Calculated properties

* a-HfO2 (6.7 OH/nm²), reaction MoCl5 → MoCl4* + Cl* at a full inhibitor layer of ethanol (bound by EtOH + OH* → C2H5O* + H2O; 5.9 per nm²), less one molecule per cell,, 1.19 nm² supercell, gas pressure 10 Pa: transition-state theory on rev-vdW-DF2//r2SCAN+rVV10 (remark: not checked against measurements; its electronic state is in doubt; one patch of a glass that a learned potential made; with estimated vibrations) log10[k(400 °C)/s⁻¹] for the adsorbed precursor state reacting -2.9
* α-cristobalite SiO2(101) with 4.9 single silanols per nm², O atom (in C3H8AlO2; bonded to C and Al; accepting an H bond from O) of the adsorbed product of the step O-AlMe(OiPr)* + H2O → O-Al(OH)(OiPr)* + CH4 (earlier: AlMe2(OiPr) monomer binds at O-H and loses Me as CH4), coverage 0.61 per nm²: PBEsol ΔSCF on r2SCAN+rVV10 geometries (remark: its lab check passed, but had no case like this; the product may have lower forms) O 1s XPS peak position on a binding-energy scale zeroed at the adsorbate-free surface's vacuum level and calibrated with one measured line 536.97 eV, E_B(O 1s) − E_B(substrate O 1s) -0.97 eV